Calculated properties

r2SCAN meta-GGA gives rhombohedral AgIrS₂ (R3m, rhombohedral) a calculated energy band gap of 0.6 eV.

DFT (PBEsol) gives orthorhombic ordered V₃W₀.₅Mo₀.₅ (Amm2, orthorhombic) a calculated energy band gap of 0.0 eV.

HSE06 hybrid DFT predicts that orthorhombic CdPb₂S₃ (Immm, orthorhombic) (+0.8% biaxial strain in the (001) plane) has a calculated energy band gap of 1.2 eV.

rSCAN predicts that Ta2AuZn (P4/mmm) has a calculated energy band gap of 0.0 eV.